- single layer of SnS-type SiGeSeTe with Si and Se in the upper sublayer and Ge and Te in the lower sublayer, nonpolar reference, at the polar phase's lattice: r²SCAN (remark: not checked against measurements; the gap closes away from the polar form, so it's sensitive to the k-mesh) energy relative to the polar phase 950.26 meV per 4-atom cell
- antipolar orthorhombic (Pbca) ZrO2 with La on 6.25% of the cation sites and compensating vacancies on 1.56% of the O sites, clamped to the polar phase's (001) plane at -3% biaxial strain, in its own lowest orientation, one quasi-random Zr30La2O63 cell: DFT-LDA (remark: not checked against measurements) pseudocubic short-axis length 4.890 Å, intermediate pseudocubic lattice parameter 5.082 Å, max(apc, bpc, cpc) 5.288 Å
- adsorbate-free NiO(100), reaction NiCl2* + pyridine(g) → NiCl2(py)* (py = pyridine) at a top Ni atom (originally bonded to 5 O), A = 1.38 nm² per surface cell: r2SCAN+rVV10 (remark: not checked against measurements) ΔE_uptake of the ligand -1.52 eV
- Ru(0001), with a quarter layer of O in hcp hollows (2×2), C atom (bonded to H and C, and to 2 Ru of the surface; one of 2 alike) of intact adsorbed C2H2, coverage 0.99 per nm²: PBEsol ΔSCF on r2SCAN+rVV10 geometries (remark: not checked against measurements) C 1s core-level shift relative to C bonded to H and C in gas-phase C₂H₂ (adsorbate-free surface's work function added) -2.56 eV